{"compound": "IrBa₆O₈", "space_group": "No. 225", "method": "r2SCAN", "average volume per atom [Å3/atom]": 20}
{"compound": "Sr₄SiTeSe", "space_group": "No. 9", "system": "(010) facet", "method": "the study of adsorption in HSE06+D4 (starting from r2SCAN+rVV10's structures)", "ΔE_ads of H (HSE06-D4) [eV]": -0.49}